Simulation summary

CdGa2GeN4 (space group I-4), +1.5% biaxial strain in the (001) plane / HSE06@PBE / calculated electronic band gap 2.01 eV
InGaSe2 (space group I4/mcm), +2.4% uniaxial deformation along [100], cell otherwise fixed / PBE+rVV10L / calculated electronic band gap 0.00 eV
W2Mo2Se7Te (space group P3m1) / PBE+D3(BJ) / calculated electronic band gap 0.53 eV
W2MoVS8 (space group Pmm2), -3% equibiaxial strain in (010), other strain components zero / optB88-vdW / calculated electronic band gap 0.00 eV